Simulation summary

crystal  symmetry  functional  remark  bulk modulus [GPa]
rhombohedral NaTl2BiI6 (sodium thallium bismuth iodide)  R3  DFT-PBEsol  -  14
rhombohedral Y-Rh-Zn-Cd compound YRhZnCd3  R3m  DFT-PBEsol  -  103
tetragonal Ti-Au-In compound Ti4AuIn3  P4/mmm  PET-OMAD-S (machine-learned potential)  -  105
rhombohedral GaScO3 (gallium scandium oxide)  R3c  MACE-MPA-0 (machine-learned potential)  -  169
hexagonal La-Sc-Cu compound LaScCu4  P6/mmm  PET-OMat-S (machine-learned potential)  -  77
trigonal ordered Zr0.5Ti0.5NbMn4  P3m1  MACE-MPA-0 (machine-learned potential)  -  174
tetragonal TiW2CrN2 (titanium tungsten chromium nitride)  P4mm  MACE-MPA-0 (machine-learned potential)  -  281
Al5InGa2P2As6  Cm  PET-MAD-S 1.6+D3(BJ) (machine-learned potential)  -  71
cubic ordered GaP0.25Sb0.75  P-43m  DFT-r2SCAN  -  60
rhombohedral ordered BaS0.25Se0.75  R-3m  DFT-PBEsol  -  42
tetragonal Pt-Pd-Ni compound Pt2PdNi6  P42/mnm  DFT-PBEsol  -  235
tetragonal C1 Hf3 N2 Nb1  I4mm  DFT-PBEsol  -  237
tetragonal V-Mo compound V4Mo5  I4/mmm  PET-OMat-S (machine-learned potential)  -  221
orthorhombic MgVO3 (magnesium vanadium oxide)  Cmcm  SevenNet-0 (machine-learned potential)  -  100
orthorhombic ordered Zn0.25Cd0.75S0.25Se0.5Te0.25  Amm2  Stillinger-Weber (force field)  -  58
tetragonal ordered KNaSe0.5Te0.5  P4mm  PET-OMat-S (machine-learned potential)  -  18
orthorhombic YSc2N3 (yttrium scandium nitride)  Pmmn  PET-OMAD-S (machine-learned potential)  -  184
AlB2SbAs2  Cm  PET-OMAD-S (machine-learned potential)  doubtful: it relaxed to a cell whose proportions differ from the given one's by over 8%  94
monoclinic Ag3LaGa2O6 (silver lanthanum gallium oxide)  C2/m  DFT-r2SCAN  -  126
orthorhombic ordered InTe0.5S0.5  Pmn21  DFT-PBEsol  -  30
PbCd3Se4  I-42m  MACE-MPA-0 (machine-learned potential)  -  34
Sr2SI2  C2/m  PET-OMAD-S+D3(BJ) (machine-learned potential)  -  24
tetragonal NaFeP (sodium iron phosphide)  P4/nmm  PET-OMat-S (machine-learned potential)  -  53
monoclinic Pb5 S2 Se1 Sn1 Te3  Pm  PET-OMat-S (machine-learned potential)  -  27
orthorhombic Pd6Au3In2Sb (palladium gold indium antimonide)  Immm  PET-MAD-S 1.6 (machine-learned potential)  -  127
Sc3S2  R-3m  MACE-MPA-0 (machine-learned potential)  -  83
Ba2Mg2SiGe  Pmc21  DFT-PBEsol  -  38
tetragonal Cu2 Si1 Te4  I-42m  DFT-PBEsol  -  38
triclinic Ba6FeCoC8 (barium iron cobalt carbide)  P-1  PET-OMat-S (machine-learned potential)  -  38
hexagonal Zr-Ag-Al compound ZrAgAl  P-62m  PET-OMAD-S (machine-learned potential)  -  118
tetragonal Hf-Au-In compound Hf2Au2In  P42/mnm  PET-OMat-S (machine-learned potential)  -  129
monoclinic Cu2 Hg1 S3 Se1 Sn1  Cm  MACE-MPA-0 (machine-learned potential)  -  56